Simulation summary

With r²SCAN with semicore states, we obtain for an O atom (bonded to 1 In, 2 Ga and 1 Zn at 1.87 to 2.19 Å) in InGaZnO₄ with an amorphous structure (pristine, quenched model 6) (remark: such values missed their lab check; a learned potential made the glass; the sign means little, as η is near 1) a ¹⁷O C_Q of 2.13 MHz.